Q: What does mBEEF give for Ru1 Ta4 (I4/m)?
A: The electronic DOS in a window of about ±0.2 eV centered on the Fermi energy is 0.607 states/eV per atom.

Q: What does r2SCAN give for VGaO2 (R-3m)?
A: The formation energy from the elements is -1.90 eV/atom.

Q: What does r²SCAN+rVV10 give for C₄H₁₂F₄O₂S₂Ge₂ (P1̄) (at p = 4.5 GPa)?
A: The average volume per atom is 8.9 Å3/atom.

Task: estimate the PBEsol result for Hf2 O8 Ti1 V1 (Pmmn) (remark: doubtful).
Answer: electronic DOS in a window of about ±0.4 eV centered on the Fermi energy 0.292 states/eV per atom